First-principles data

non-crystalline Ga-Zn oxide of metal composition Ga:Zn = 1:5, O atom (bonded to 4 Zn; 3.19 Å from the defect) at interstitial H (charge +1; as a hydroxyl; nearest metals Zn at 2.4 Å, Zn at 2.5 Å, Zn at 2.6 Å, Zn at 2.8 Å and Zn at 2.8 Å); LAK on r²SCAN geometries (remark: such values missed their lab check; a learned potential made the glass); C_Q (e²qQ/h) of ¹⁷O 1.77 MHz
gaseous AlMe2(OMe), name: methoxodimethylaluminium; G0W0@ωB97X-D3(BJ)//ωB97X-D3(BJ) (remark: not checked against measurements); negative of the energy of occupied level 8 relative to vacuum, counted from the highest, degenerate levels grouped 15.3 eV; negative of the energy of occupied level 9 relative to vacuum, counted from the highest, degenerate levels grouped 16.1 eV; negative of the energy of occupied level 10 relative to vacuum, counted from the highest, degenerate levels grouped 21.9 eV; negative of the energy of occupied level 11 relative to vacuum, counted from the highest, degenerate levels grouped 22.0 eV; negative of the energy of occupied level 12 relative to vacuum, counted from the highest, degenerate levels grouped 30.3 eV
zinc-blende InP (F-43m), interstitial P, charge +1, Cs symmetry, local vibrational mode: the highest of 7 found about its light atoms; PBEsol at r²SCAN's lattice; ω_harm (64-site cell, 1 k-point) 424 cm-1
Ta2AlC (P63/mmc), Si on Al's site; r²SCAN; q_Bader(Si) -1.20 e; Si site moment, m(Si) 0 Bohr magnetons; relaxation volume -3.1 Å^3; shortest Si-Ta interatomic distance 2.80 angstrom; shortest Si-Al interatomic distance 3.12 angstrom
hexagonal La2O3 (P-3m1), Al on La's site, charge -1, Cs but nearly C3v symmetry, local vibrational mode: the 4th highest of 4, mainly a stretch of O-Al; r²SCAN; kinetic energy distribution (KED) fraction for the Al atom in the defect 0.33; squared amplitude of the normalised mass-weighted eigenvector on one O atom at a distance of 1.81 Å from the defect Al 0.28; kinetic energy distribution (KED) fraction for the most strongly contributing of 3 O atoms located 1.79 Å from the defect Al 0.10; proportion of the vibrational mode's kinetic energy carried by an O neighbour 1.79 Å away from the Al of the defect (2nd greatest share of 3 such neighbours) 0.08; mode kinetic energy fraction on O at 1.79 Å from the defect Al atom (3rd highest value among 3 such neighbors) 0.08; polar angle θ of the displacement relative to c (defect Al) 1 deg
amorphous indium gallium zinc oxide with an atomic ratio of In:Ga:Zn = 10:1:1, O atom (bonded to 3 In at 2.08 to 2.13 Å), sample 5, generated by quenching, no defect introduced; HSE06 on r²SCAN geometries (remark: such values missed their lab check; a learned potential made the glass); C_Q (e²qQ/h) of ¹⁷O 4.51 MHz
0.25 ML O(hcp)/Ru(0001)-(2×2), C atom (bonded to 3 H and Al) of intact adsorbed AlMeCl2, coverage 0.99 × 10¹⁴ cm⁻²; r²SCAN ΔSCF on r²SCAN+rVV10 geometries (remark: its lab check passed, but had no case like this; the hole is probably overscreened in this small cell); EB(C 1s) (EF = 0, calibrated to one experimental line) 283.67 eV
non-crystalline In-Zn oxide of metal composition In:Zn = 1:5, O atom (bonded to 4 Zn; 2.49 Å from the defect) at an O vacancy holding two H (charge 0; as two H on metals; the missing O was bonded to 4 Zn; nearest metals Zn at 1.9 Å, Zn at 1.9 Å, Zn at 2.3 Å, Zn at 2.4 Å and Zn at 3.1 Å); r²SCAN (remark: not checked against measurements; a learned potential made the glass; with the core hole its sign may differ); initial-state O 1s core-level binding energy shift relative to the O average in the defect-free film -0.14 eV; initial-state O 1s core-level shift (CLS) from the same atom's binding energy in the pristine structure -0.13 eV
tetragonal iridium oxide (IrO2) (#136), Ir-site Be, chemical potentials bounded by the elemental phases or spontaneous vacancy formation, competing compounds not considered; RPBE on r²SCAN geometries (remark: not checked against measurements); Be impurity formation energy in the Ir-rich limit, referenced to bulk Be -2.59 eV; Be impurity formation energy in the O-rich limit, referenced to bulk Be -4.42 eV
amorphous indium gallium zinc oxide with an atomic ratio of In:Ga:Zn = 4:1:1, Ga atom (bonded to 4 O; 2.58 Å from the defect) at interstitial H (charge +1; as a hydroxyl; nearest metals Zn at 2.4 Å, Zn at 2.5 Å, In at 2.6 Å, Ga at 2.6 Å and Ga at 2.8 Å); r²SCAN (remark: such values missed their lab check; a learned potential made the glass; the sign means little, as η is near 1); ⁷¹Ga QCC (C_Q) 18.1 MHz; asymmetry parameter of the nuclear quadrupole interaction 0.95
amorphous indium gallium zinc oxide with an atomic ratio of In:Ga:Zn = 3:1:1, O atom (neighbours Ga at 1.90 Å (which has 4 O), In at 2.09 Å (5 O), In at 2.22 Å (6 O), In at 2.43 Å (6 O); 2.0 Å from the defect) at an O vacancy (charge +2; the missing O was bonded to 2 In and 1 Ga; nearest metals Ga at 1.7 Å, In at 2.1 Å, In at 2.3 Å, In at 3.2 Å and Ga at 3.3 Å); r²SCAN (remark: such values missed their lab check; a learned potential made the glass); C_Q (e²qQ/h) of ¹⁷O 2.82 MHz; asymmetry parameter of the nuclear quadrupole interaction 0.48
single Ta adatom at a close-packed step on the Pt(100) surface; RPBE (remark: the same calculation in r2SCAN+rVV10 missed its lab check on metal adatoms; the adatom is metastable, as it's lower once it enters or rearranges the surface); E_ads(step foot) relative to the gas-phase atom (negative = exothermic) -8.963 eV
reaction Zr(N(CH3)2)3(Cp)* → Zr(CH3NCH2)(N(CH3)2)2(Cp)* + H* on Si-terminated ZrSi2(021) (axes c < a < b); rev-vdW-DF2 (remark: this method puts whole depositions too far uphill); reaction energy relative to isolated adsorbed species, without coadsorbate interactions -1.14 eV
AlI3 on Al/Ni-terminated NiAl(110) + 1.2 iPr-amd/nm² precoverage, 1.64 nm² cell, iPr-amd: N,N'-diisopropylacetamidinate; rev-vdW-DF2 (remark: a bond is so stretched that an adsorbate may be little more than its pieces; an adsorbed state may be short-lived; it may split as it lands); total net Bader charge summed over the adsorbate atoms -0.16 e; work-function difference between the surface with and without the adsorbate 0.49 eV; highest harmonic vibrational frequency of the adsorbate 333 cm-1
cubic diamond (carbon), H interstitial next to S at a substitutional site, μ_tot(q = 0) = 1 μB, μ_tot(q = -1) = 0 μB; DD-r²SCAN (remark: such values missed their lab check); Franck–Condon energy EFC in final charge state 0, from the ground-state geometry of initial charge state -1 0.30 eV; dimensionless Huang–Rhys coupling constant S for the defect relaxing in charge state 0 from its charge -1 geometry 4.5; effective phonon frequency ħΩ for charge state 0 in the 0/-1 configuration coordinate diagram 66 meV; Franck–Condon energy EFC in final charge state -1, from the ground-state geometry of initial charge state 0 0.22 eV; dimensionless Huang–Rhys coupling constant S for the defect relaxing in charge state -1 from its charge 0 geometry 3.6; effective phonon frequency ħΩ for charge state -1 in the 0/-1 configuration coordinate diagram 61 meV
hexagonal titanium disilicide (TiSi2) (#180), C40 crystal, shear plane (0001), shear direction [-12-10], cell otherwise free to relax; r²SCAN (remark: past the first instability in r2SCAN); E_strain at shear strain γ = 27% 245.4 meV/atom; E_strain at shear strain γ = 28% 259.3 meV/atom; E_strain at shear strain γ = 28.9% 271.7 meV/atom; E_strain at shear strain γ = 29.8% 283.5 meV/atom; E_strain at shear strain γ = 31.5% 307.1 meV/atom
MoOF4(a) → MoF4(a) + O(a) on the Mo(110) surface with a preadsorbed silicon density of 10.7 atoms/nm², simulation cell of 1.12 nm² in the surface plane; harmonic transition-state theory on rev-vdW-DF2 (remark: this method missed its lab check on clean surfaces' barriers; the path may rise further; only an estimate, as no saddle converged; may be too fast, as any rise to the separated fragments isn't counted; further bonds break past the saddle); lg(k_fwd/s⁻¹) at 200 °C 9.2; lg(k_fwd/s⁻¹) at 300 °C 9.7; lg(k_fwd/s⁻¹) at 400 °C 10.0; log10 of the reactive sticking probability at 300 °C -0.1
reaction of MoOCl3 with SiH2Cl2 to form MoO(SiHCl2)Cl2 and HCl in the gas phase; ωB97X-D3(BJ); Mo–Cl interatomic distance for the bond that reacts in the first reactant 2.24 angstrom; BO_Mayer(Mo–Cl) of the reacting bond in reactant 1 1.09; Hirshfeld charge of Mo in the first reactant 0.76 e; r(H-Si) for the reacting bond of reactant 2 1.47 angstrom; Mayer bond order in reactant 2 of the H–Si bond involved in the reaction 0.94
c-silicon, Cr interstitial next to Al at a substitutional site, minimum-energy configuration at every charge state; HSE; (+1/0) charge transition level above the VBM 0.29 eV; pressure coefficient of the (+1/0) charge transition level with respect to the valence band edge 2 meV/GPa; linear pressure coefficient of E_CBM − ε(+1/0) -20 meV/GPa
non-crystalline In-Zn oxide of metal composition In:Zn = 2:1, O atom (bonded to 2 In and 1 Zn; to 2 In and 2 Zn without the defect; 2.38 Å from the defect) at an O vacancy (charge 0; the missing O was bonded to 3 In and 1 Zn; nearest metals In at 1.6 Å, Zn at 1.8 Å, In at 2.0 Å, In at 2.9 Å and In at 3.7 Å); HSE06 on r²SCAN geometries (remark: such values missed their lab check; a learned potential made the glass; includes a lasting rearrangement of the glass); C_Q (e²qQ/h) of ¹⁷O 4.49 MHz
O-vacancy defect near the interface between HfO2 and GaAs(110), 5.4 Å from the upper (110) face of GaAs, interface 1, into amorphous HfO2, 3 Hf bonded; HISS (remark: one site in one model; a metastable level in HSE06; not converged with the cell's size; a lower structure may be missing; the same calculation in HSE06 missed its lab check); energy of the +2/+1 transition level relative to the valence-band edge of GaAs 1.32 eV
otherwise bare GaAs (110) face strained −1.5% parallel to the surface, reaction H* + H* → H2(g) (recombinative desorption) at two bonded surface atoms (Ga-H and As-H), 1.31 nm² slab cell; HSE06-D3(BJ)//r²SCAN+rVV10 (remark: not checked against measurements); reaction energy to the separated products 0.20 eV; energy of reaction to the adsorbed products (desorption not included) 0.09 eV; energy of desorption of the gaseous product 0.11 eV
α-cristobalite SiO2(101) with 4.9 single silanols per nm², reaction OH* + EtOH → OEt* + H2O (surface group's replacement), 1.63 nm² cell; transition-state theory on HSE06-D3(BJ)//r²SCAN+rVV10 with a ωB97M-V cluster correction (remark: not checked against measurements); log10 of the barrier-crossing rate in s⁻¹ per vacant site from the gas phase at 100 °C and 1 Torr -8.8; log10 of the barrier-crossing rate in s⁻¹ per vacant site from the gas phase at 200 °C and 1 Torr -6.9; log10 of the barrier-crossing rate in s⁻¹ per vacant site from the gas phase at 300 °C and 1 Torr -5.6; log10 of the barrier-crossing rate in s⁻¹ per vacant site from the gas phase at 400 °C and 1 Torr -4.7; lg(k/s⁻¹) for passage over the barrier from the adsorbed state at 100 °C -7.2; lg(k/s⁻¹) for passage over the barrier from the adsorbed state at 200 °C -3.1
ZrCl4 adsorbed on monolayer MoSe2 (freestanding), molecular adsorbate, areal density 0.66 nm⁻²; RPBE-D3//r²SCAN+rVV10 (remark: not checked against measurements); adsorption energy (negative if bound) -0.52 eV
Pca2_1 ZrO2 (010) slab in vacuum (6 cation layers), bulk P along [001], H2O surface density of 4 per 27 Å² on each of the two faces; HSE06 on r²SCAN+rVV10 geometries (remark: not checked against measurements; some molecules are loosely bound and turn easily; sensitive to the arrangement of H); absolute difference in E_vac between the top and bottom surfaces 0.02 eV
OH adsorbed on bare GaP(110), coverage 0.80 per nm², intact; r²SCAN+rVV10; E_def(surface) 1.17 eV; deformation energy of the adsorbate 0.00 eV; adsorbate-surface interaction energy relative to the deformed fragments -3.71 eV; nonlocal dispersion contribution to the adsorption energy -0.08 eV; ΔZPVE upon adsorption 0.13 eV; highest harmonic wavenumber of the adsorbate 3769 cm-1
orthorhombic (Pca2_1) HfO2(111) ferroelectric capacitor with Ru(0001) electrodes at zero bias, 6 cation planes thick, hcp Ru strained to fit the film, abrupt single-domain model, polarization counted from cubic fluorite, polarized from bottom to top, with one O vacancy just above cation plane 1 from the bottom (by its place in the cubic fluorite), on a site that is threefold in the bulk, one per 45 Å², neutral cell, planes counted from the interface that the polarization points away from; r²SCAN+rVV10 (remark: not checked against measurements; the vacancy moved to another sort of site, and these values are for that one); out-of-plane polar cation–anion displacement in cation layer 1 0.14 angstrom; out-of-plane polar cation–anion displacement in cation layer 2 0.18 angstrom; out-of-plane polar cation–anion displacement in cation layer 3 0.18 angstrom; out-of-plane polar cation–anion displacement in cation layer 4 0.18 angstrom; out-of-plane polar cation–anion displacement in cation layer 5 0.18 angstrom; out-of-plane polar cation–anion displacement in cation layer 6 0.23 angstrom
gaseous Pt(CO)3(py), name: tricarbonyl(pyridine)platinum; G0W0@ωB97X-D3(BJ)//ωB97X-D3(BJ) (remark: not checked against measurements); negative of the energy of occupied level 13 relative to vacuum, counted from the highest, degenerate levels grouped 15.6 eV; negative of the energy of occupied level 14 relative to vacuum, counted from the highest, degenerate levels grouped 16.4 eV; negative of the energy of occupied level 15 relative to vacuum, counted from the highest, degenerate levels grouped 16.7 eV; negative of the energy of occupied level 16 relative to vacuum, counted from the highest, degenerate levels grouped 18.3 eV; negative of the energy of occupied level 17 relative to vacuum, counted from the highest, degenerate levels grouped 18.6 eV; negative of the energy of occupied level 18 relative to vacuum, counted from the highest, degenerate levels grouped 18.9 eV
an As vacancy near the interface of pseudomorphic Al0.25Ga0.75As on GaAs(001), 2.1 Å into the Al0.25Ga0.75As from interface 1, at a site bonded to 1 Al + 3 Ga; HSE (remark: one site in one model; a metastable level; this method missed its lab check); optical (vertical) defect level for charge +3 → +2, referenced to the valence band edge of GaAs 0.41 eV; structural relaxation energy after vertical charging, q = +3 to q = +2 0.38 eV; ΔQ between the relaxed geometries of charge states +3 and +2 4.5 amu^½ Å
an extra Mg atom in amorphous La2Si2O7, charge +2, mean over cells; HSE06 on r²SCAN geometries (remark: not checked against measurements; a learned potential made the glass; a lower path may be missing; the glass settles at the lowest site, which raises the barrier); barrier for 10 Å migration out of its deepest site 3.00 eV
aqueous cleavage of the Si-O bond of the silicon oxynitride cluster model Si(NH2)3-OSiH3 by HF with HCl, 1 M pre-complexed etchant, +3 explicit H2O, associative route; PBE0-D3(BJ)/SMD//B3LYP-D4 (remark: this method missed its lab check; probably overstates the barrier, as another protonated group would leave first); Gibbs energy of activation at 25 °C taken as the largest increase from the reactants or any preceding minimum on or off the reaction path 99.7 kJ mol⁻¹; common logarithm of the transition-state theory (TST) rate per bond per second with 1 molar pre-associated etchant at 25 °C -4.7
Al/H co-substituted polar orthorhombic ZrO2, Al at 3.12% of the cation sublattice and H at 1.56% of the anion sublattice, zero external stress, random alloy modelled by one Zr31AlO63H SQS; HSE (remark: not checked against measurements); VRH bulk modulus 201 GPa; shear modulus G (VRH) 104 GPa